First-principles data

Calculations on a substitutional Br impurity at the Se site in a sheet of TiSSe (25% Br doping) with GGA-PBEsol yield a density of states within about 0.4 eV of the Fermi level of 0.412 states/eV per atom.
With GGA-PBE, we obtain for cesium silver titanium fluoride (Cs2AgTiF6) (Fm-3m) (remark: doubtful) a density of states within about 0.4 eV of the Fermi level of 0.421 states/eV per atom and a spin polarisation near the Fermi level of 90.82 %.
Calculations on a two-dimensional (2D) nanosheet of tantalum sulfide (TaS2) with GGA-PBEsol (remark: doubtful) yield a density of states within about 0.4 eV of the Fermi level of 0.599 states/eV per atom.
With PBE+U, we obtain for TiAlO3 (R3c) a density of states within about 0.4 eV of the Fermi level of 0.468 states/eV per atom, a spin polarisation near the Fermi level of 100 % and a largest spin moment on one atom of 0.943 μB.
With r2SCAN meta-GGA, we obtain for a neutral Li interstitial in ZnGeAs2 (R3m) (28-atom cell) a density of states within about 0.4 eV of the Fermi level of 0.142 states/eV per atom.
With r2SCAN meta-GGA, we obtain for a substitutional Nb impurity at the Zr site in zirconium titanium cobalt silicide (ZrTiCoSi2) (I-4m2) (substituted fraction x = 1/5) a density of states within about 0.4 eV of the Fermi level of 0.596 states/eV per atom, a spin polarisation near the Fermi level of 29.49 %, a net spin moment of the cell of 8.808 μB and a largest spin moment on one atom of 1.306 μB.
With optB88-vdW, we obtain for P substituting for S (next to 3 W) in TaWS2Se2 (P3m1) (25% P) a density of states within about 0.4 eV of the Fermi level of 0.256 states/eV per atom.
Calculations on Ca3Pb intermetallic (Pm-3m) with GGA-PBE (remark: doubtful) yield a density of states within about 0.4 eV of the Fermi level of 0.383 states/eV per atom.